At the r2SCAN molecular dynamics level, the recoil ejection of Hf from the surface of clean amorphous HfO2 after replacing O with 2 Br at 0.8 nm⁻² (Hf kicked along the outward surface normal, bonded by 5 Hf-O and 1 Hf-Br bonds, 1.65 Å beneath the topmost atom, 1.19 nm² supercell, T = 0 K) (remark: not checked against measurements; it probably comes clear as an ion, and the cost of making it neutral is counted; it passes close to another atom; a learned potential made the glass; from the kinematics of one elastic head-on hit from behind, so not a sputtering threshold) shows a He ion energy at which the maximum energy transfer equals the threshold recoil energy of 218 eV, a Ne ion energy at which the maximum energy transfer equals the threshold recoil energy of 51.3 eV, an Ar ion energy at which the maximum energy transfer equals the threshold recoil energy of 31.3 eV, a Kr ion energy at which the maximum energy transfer equals the threshold recoil energy of 21.5 eV, a Xe ion energy at which the maximum energy transfer equals the threshold recoil energy of 19.2 eV and a threshold incident electron energy Eth for knock-on ejection of 837 keV.

According to r2SCAN molecular dynamics, the recoil ejection of H from the surface of clean Si(100)-p(2×2) buckled-dimer surface after addition of 10.2 H atoms per nm² (momentum imparted along the outward normal to the topmost atom, H, held to the surface by 1 H-Si bond, 1.18 nm² surface cell at 0 K) (remark: this method missed its lab check on differences between elements' cohesive energies; from the kinematics of one elastic head-on hit from behind, so not a sputtering threshold) has a He ion energy at which the maximum energy transfer equals the threshold recoil energy of 5.60 eV, a Ne ion energy at which the maximum energy transfer equals the threshold recoil energy of 19.8 eV, an Ar ion energy at which the maximum energy transfer equals the threshold recoil energy of 37.5 eV, a Kr ion energy at which the maximum energy transfer equals the threshold recoil energy of 76.6 eV, a Xe ion energy at which the maximum energy transfer equals the threshold recoil energy of 119 eV and a threshold incident electron energy Eth for knock-on ejection of 1.65 keV.

At the r2SCAN molecular dynamics level, the recoil ejection of H from the surface of 2×1 reconstructed Si0.5Ge0.5(100) surface, each dimer atom bearing one H, with O added at a density of 13.1 per square nanometre (momentum imparted along the outward normal to the topmost atom, H, held to the surface by 1 H-O bond, 1.22 nm² surface cell at 0 K) (remark: not checked against measurements; from the kinematics of one elastic head-on hit from behind, so not a sputtering threshold) shows a He ion energy at which the maximum energy transfer equals the threshold recoil energy of 10.3 eV, a Ne ion energy at which the maximum energy transfer equals the threshold recoil energy of 36.7 eV, an Ar ion energy at which the maximum energy transfer equals the threshold recoil energy of 69.2 eV, a Kr ion energy at which the maximum energy transfer equals the threshold recoil energy of 141 eV, a Xe ion energy at which the maximum energy transfer equals the threshold recoil energy of 220 eV and a threshold incident electron energy Eth for knock-on ejection of 3.05 keV.